Simulation summary

compound	system	method	min. d(Cl–Co), adsorbate Cl to surface Co [Å]
ClF3 adsorption complex on clean Co(0001)	coverage 1.19 per nm², reacted: split into Cl (on Co) and 3 × F (on Co), 3 Cl-F bonds opened	vdW-DF2	2.37